Simulation summary

Within HSE06, Al on Zr's site next to Ti on Hf's site in HfZrO4 (Pc) (polar orthorhombic phase, Hf and Zr in alternate (001) planes, charge 0, spin 1/2, about C1 symmetry, nucleus: Al with 6 O at 1.92 to 1.98 Å, part of the defect, 1.97 Å from the atom with the most spin) (remark: a lower, rearranged state exists) is found to have a ²⁷Al C_Q of 3.42 MHz, an asymmetry of the EFG tensor of 0.45, an atomic spin population (Voronoi partitioning) of -0.008 electrons, a s-orbital spin population in the atom's PAW sphere of -0.003 electrons, a l = 1 component of the spin population in the atom's PAW sphere of -0.004 electrons and a d-orbital spin population in the atom's PAW sphere of -0.001 electrons.
Within PBEsol ΔSCF on r²SCAN+rVV10 geometries, an N atom (bonded to 2 C and Ta; one of 2 alike) of intact adsorbed Ta(NMe2)5 on bare Ru(0001) (coverage 0.99 per nm²) (remark: not checked against measurements; at best metastable, as a reacted form is lower; the hole is probably overscreened in this small cell; a charge-transfer final state, so the main line may lie higher) is found to have a core-level N 1s binding-energy shift (relative to N bonded to 2 C and Ta in gaseous Ta(NMe2)5, a mean over 5 such atoms, after adding the adsorbate-free surface's work function) of 0.11 eV.
Within G0W0@ωB97X-D3(BJ)//ωB97X-D3(BJ), gaseous BH2(OEt) (name: ethoxyborane) is found to have a binding energy of the occupied level numbered 7 from the HOMO, degenerate sets counted once of 15.5 eV, a binding energy of the occupied level numbered 8 from the HOMO, degenerate sets counted once of 16.8 eV and a binding energy of the occupied level numbered 9 from the HOMO, degenerate sets counted once of 18.4 eV.
An O atom (bonded to 2 In and 1 Ga; to 3 In and 1 Ga without the defect; 2.94 Å from the defect) at interstitial H (charge -1; as a hydroxyl; nearest metals Ga at 2.3 Å, Ga at 2.6 Å, In at 2.6 Å, Ga at 2.7 Å and In at 2.7 Å) in amorphous In-Ga oxide (In:Ga = 1:1) was studied in r2SCAN (remark: not checked against measurements; a learned potential made the glass; metals trap two of the electrons, and in HSE06 such forms are almost never as stable as charge +1; includes a lasting rearrangement of the glass; without the cell's charged background, about 0.2 eV higher per unit of positive charge; with the core hole its sign may differ), where its initial-state oxygen 1s core-electron binding energy minus its mean value in the film without defects equals -0.28 eV and its initial-state chemical shift of the O 1s XPS binding energy from the same atom's defect-free value equals -0.92 eV.